isolated Ag adatom at the B-type step (triangular microfacet) on Mg(0001); RPBE (remark: the adatom is metastable, as it's lower once it enters or rearranges the surface); adatom energy at the step bottom relative to the terrace: -0.531 eV
stepped Ag(100) surface with a single Mn adatom at a close-packed step; RPBE; adatom energy at the step bottom relative to the terrace: -0.306 eV
stepped Ir(100) surface with a single Mn adatom at a close-packed step; RPBE; adatom energy at the step bottom relative to the terrace: -0.257 eV
isolated In adatom on Au(111) at an A step (square microfacet); PBEsol; adatom energy at the step bottom relative to the terrace: -0.565 eV